[r2SCAN meta-GGA] beta′-TiNi2Al: elastic constant C44 = 104.9 GPa, ν_H = 0.321, longitudinal wave velocity of the polycrystalline aggregate = 6.615 km/s, S-wave velocity of the polycrystalline material = 3.398 km/s, Debye temperature from elastic constants = 488.2 K [measured: Debye temperature = 411 K (Heusler)]
[PET-OMat-S (machine-learned potential)] ZrTi3Si3Ge in Pm, +1.6% biaxial (001) strain at constant perpendicular cell length: E(ε) − E(0) = 8.124 meV per atom, avg. in-plane stress (+ = tension) = 4.901 GPa